[r2SCAN meta-GGA] a Ge dangling bond (backed by two Si and one Ge) near the interface of SiO2 on relaxed Si0.5Ge0.5(001), 1.4 Å into the Si0.5Ge0.5 from interface 1, total charge +1, reaction: Ge-H + H in a bond of the channel → bare Ge + H2 (remark: one path at one site in one model; the same calculation in HSE06 missed its lab check): initial-state energy relative to an isolated neutral dangling bond, gas-phase H₂ and a hole at the valence-band maximum of Si₀.₅Ge₀.₅ = 0.45 eV, relative TS energy (reference: neutral dangling bond alone + H₂ gas + hole at Ev of Si₀.₅Ge₀.₅) = 1.21 eV, energy of the final configuration relative to an isolated uncharged dangling bond, H₂ in vacuum and a hole at the valence-band maximum of Si₀.₅Ge₀.₅ = 0.35 eV